TiC, (001)-oriented film, roughly 9 Å in thickness, outermost Ti sites occupied by Hf by PW91 => electron work function 3.92 eV
GeSb2Te4 (R3m), sheet, 2 layers by rev-vdW-DF2 (remark: doubtful) => electron work function 4.40 eV